Compound, System, Functional, Remark, Result
amorphous In-Ga-O with In:Ga = 2:1, "In atom (bonded to 5 O; to 6 O without the defect; 2.90 Å from the defect) at an O vacancy holding one H (charge -1; as H on metal; the missing O was bonded to 1 In and 2 Ga; nearest metals Ga at 1.7 Å, Ga at 1.9 Å, In at 1.9 Å, In at 3.2 Å and In at 3.3 Å)", DFT-r2SCAN, "not checked against measurements; a learned potential made the glass; it may ionize in a larger cell; metals trap two of the electrons, and in HSE06 such forms are almost never as stable as charge +1; without the cell's charged background, about 0.2 eV higher per unit of positive charge; with the core hole its sign may differ", "In 1s binding energy shift without final-state effects, relative to the In average in the defect-free film 0.27 eV; initial-state ΔBE(In 1s) vs. the same atom without the defect 0.38 eV"
decomposition of SiI3OCH(CH3)2* into CH3CH(CH3)O* + SiI3* on the Si-terminated (021) facet of TiSi2 in the C49 structure (cell axes a < c < b), -, optB88-vdW//rev-vdW-DF2, not checked against measurements; the surface itself rearranges; an adsorbate has partly split, reaction energy for separately adsorbed reactants and products -1.30 eV
zircon-type hafnium orthosilicate, "fluorine–vacancy defect pair (F_{O}–v_{O}), charge +3, atom: F with 2 Hf at 2.09 to 2.20 Å and 2 O at 2.40 to 2.53 Å, part of the defect", PBEsol ΔSCF on r2SCAN geometries, "such values missed their lab check, which had only other elements", F 1s core-level shift with respect to F_O in the +1 charge state -2.48 eV
amorphous Ga-Zn-O with Ga:Zn = 1:1, "O atom (bonded to 1 Ga and 2 Zn; 3.44 Å from the defect) at interstitial H (charge -1; as H on metal; nearest metals Zn at 1.6 Å, Zn at 1.6 Å, Ga at 2.7 Å, Ga at 3.0 Å and Ga at 3.4 Å)", HSE06 on r2SCAN geometries, such values missed their lab check; a learned potential made the glass; usually not the lowest form at this charge; includes a lasting rearrangement of the glass, ¹⁷O quadrupolar coupling constant C_Q 5.43 MHz